{"formula": "CH2CHCH* on the Ni-terminated δ-Ni2Si(100) surface (axes b < a < c)", "xc": "optB88-vdW//rev-vdW-DF2", "remark": "the same calculation in rev-vdW-DF2 missed its lab check", "formation energy (against CH4(g) and H2(g)) [eV]": 2.86}
{"formula": "monoclinic HZO", "sg": "Pc", "case": "O_i–O_i center, ordered alloy, lowest-energy configuration for each charge state", "xc": "DD-r2SCAN", "remark": "not checked against measurements", "lowest principal value of the elastic dipole (positive if it expands the crystal) (charge +2, Fermi level at the valence band top) [eV]": 12.2, "middle principal value of the elastic dipole (positive if it expands the crystal) (charge +2, Fermi level at the valence band top) [eV]": 23.4, "highest principal value of the elastic dipole (positive if it expands the crystal) (charge +2, Fermi level at the valence band top) [eV]": 35.5}
{"formula": "polar o-ZrO2 with 6.25% of the cations replaced by Ca and 3.12% of the O sites left vacant as compensation", "case": "fully relaxed at zero stress, one Zr30Ca2O62 special quasirandom structure, uniform switching path that exchanges the polar and spacer layers", "xc": "PBEsol", "remark": "not checked against measurements; the polar phase is strongly distorted; includes an atom's hop to another site", "switching barrier [meV per formula unit]": 29.7, "energy of the reversed state relative to the start, with the dopants left in place [meV per formula unit]": 15.9, "spontaneous polarization (half the charge switched along c) [μC/cm²]": 39.5}
{"formula": "β-Ga2O3", "sg": "C2/m", "case": "Al on Ga's site next to Si on Ga's site, charge +1, on the Ga site with 6 O at 1.94 to 2.07 Å and the Ga site with 4 O at 1.84 to 1.87 Å, atom: Si with 4 O at 1.65 to 1.66 Å, part of the defect", "xc": "HSE06 ΔSCF on r2SCAN geometries", "remark": "such values missed their lab check; the frozen core may make Si's shifts 10 to 20% too large", "core-level Si 2p binding-energy shift (relative to Si on Ga's site at charge +1) [eV]": 0.00}
{"formula": "O on N's site in a stack of orthorhombic Hf0.5Zr0.5O2 between TiN(111) electrodes with 5.6 more O per nm²", "case": "6-fold Ti-coordinated site in the electrode, 3.5 Å from interface 1, 6.3×10¹³ cm⁻²", "xc": "r²SCAN", "remark": "one site in one model", "length of the O atom's shortest bond, to Ti [Å]": 2.22, "Bader charge of the O atom [e]": -1.45}
{"formula": "gas-phase dissociation AlCpCl2 → AlCl2 + Cp", "xc": "B2GP-PLYP-D3(BJ)//ωB97X-D3(BJ)", "remark": "not checked against measurements", "bond dissociation energy at 0 K [eV]": 3.40}
{"formula": "Mo monomer on Ta(110) with a quarter of the first-layer atoms replaced by Bi", "xc": "r2SCAN+rVV10", "remark": "this method missed its lab check on metal adatoms; the added element's arrangement is assumed; one such structure, met by chance", "adsorption energy from the free atom, once it has entered or rearranged the surface [eV]": -6.867}
{"formula": "Al", "sg": "Fm-3m", "case": "cleavage through a sheet of P on Al sites in the (111) plane, 3.63 P per nm² or 1 per 4 primitive cells of the plane, neutral cell, cut between atomic planes 2.30 Å apart, with P on the relaxed surface after cleaving", "xc": "r²SCAN", "Bader charge of P [e]": -2.11, "shortest P-Al distance [Å]": 2.378, "height of P above the outermost host atom [Å]": 0.35}
{"formula": "pair of neutral Be and Zr atoms in vacuum", "case": "lowest state found, referenced to the free atoms", "xc": "scalar-relativistic Hartree-Fock", "remark": "not checked against measurements", "interaction energy (0.8 Å apart) [eV]": 90.08, "interaction energy (0.9 Å apart) [eV]": 57.61, "interaction energy (1 Å apart) [eV]": 36.89, "interaction energy (1.1 Å apart) [eV]": 23.94, "interaction energy (1.2 Å apart) [eV]": 16.01, "interaction energy (1.3 Å apart) [eV]": 11.16}
{"formula": "(101)-oriented alpha-cristobalite SiO2 with 4.9 Q3 Si-OH surface sites per nm²", "case": "band of the O-H stretch of weakly hydrogen-bonded OH bonded to Si (4 modes per cell), computational cell 1.6 nm² in area", "xc": "PBEsol", "remark": "not checked against measurements", "infrared intensity (per cell, field normal to the surface) [km/mol]": 59}
{"formula": "pair of neutral Ni and Tc atoms in vacuum", "case": "for the lowest-energy unrestricted determinant found", "xc": "scalar-relativistic MP2", "remark": "less sure, as one determinant describes the pair poorly; unlike r2SCAN's", "net number of unpaired spins (2 Å apart)": 3}
{"formula": "hexagonal indium nitride", "sg": "P63mc", "case": "Zn_In at the (10-10) IDB* inversion domain boundary, charge state -1", "xc": "r²SCAN", "remark": "not checked against measurements", "segregation energy (on the site nearest the fault plane, negative if bound) [eV]": -0.060}